First-principles data

rev-vdW-DF2 run on the reaction CH2NH2* → CH2* + NH2* on Cu(111) finished: d(C–N) at the transition state for the bond being cleaved = 2.12 Å, magnitude of the imaginary vibrational wavenumber at the saddle point, slab kept rigid = 386 cm^-1, net QTAIM charge on the adsorbate in the transition state = -0.50 e, zero-point energy correction to the forward activation energy = -0.13 eV